First-principles data

## NaBaIrH6 (space group F-43m)
r2SCAN results
formation energy: -0.62 eV/atom

## Ge3As2P (space group #12)
r2SCAN results
formation energy: -0.05 eV/atom

## Al72SbO72N23 (space group #156)
r2SCAN results
formation energy: -2.72 eV/atom

## K3AgCl4O16 (space group #6), spin-paired calculation
HSE06 results
formation energy: -0.46 eV/atom

## samarium orthovanadate (SmVO4) (space group #88)
r2SCAN results
formation energy: -3.26 eV/atom

## LiSiF5 (space group C2/c)
r2SCAN+rVV10 results
formation energy: -3.38 eV/atom

## Sm5Zn4In (space group P4/mmm)
r2SCAN results
formation energy: -0.42 eV/atom

## HgNa2SiTe4 (space group #82)
r2SCAN+rVV10 results
formation energy: -0.49 eV/atom